{"formula": "PbSn₇Rh₄", "sg": "P4̄3m", "xc": "HSE06", "enthalpy of formation [eV atom⁻¹]": -0.48}
{"formula": "Nb₂HfC₃", "sg": "P3̄m1", "xc": "vdW-DF2", "remark": "doubtful: it includes the strain energy of another functional's geometry", "enthalpy of formation [eV atom⁻¹]": -0.74}
{"formula": "inverse Heusler CoFe₂Ge", "xc": "revTPSS", "density of electronic states g(E) within roughly 0.2 eV on either side of the Fermi level [states/eV per atom]": 0.444, "avg. Fermi velocity vF [10⁵ m/s]": 3.966, "spin polarisation in the vicinity of the Fermi level [%]": 30.93, "maximum local spin moment [μB]": 2.644}
{"formula": "ordered Ta₀.₂₅Nb₀.₇₅C", "sg": "Pm3̄m", "xc": "PBEsol", "incompressibility [GPa]": 328}
{"formula": "Ga2Al3P5", "sg": "Cm", "xc": "SevenNet-l3i5 (machine-learned potential)", "mean atomic volume [A^3/atom]": 20.8}
{"formula": "Mg2Hg4Se5S", "sg": "Cm", "case": "+1.5% biaxial strain in the (100) plane", "xc": "PBEsol", "remark": "without LO-TO splitting", "ω_max(Γ) [1/cm]": 326}
{"formula": "InAl4P5", "sg": "I-4", "xc": "TPSS", "calculated bandgap [eV]": 1.74}
{"formula": "Hg2Zn3Se4Te", "sg": "R3m", "xc": "r2SCAN", "enthalpy of formation [eV atom⁻¹]": -0.54}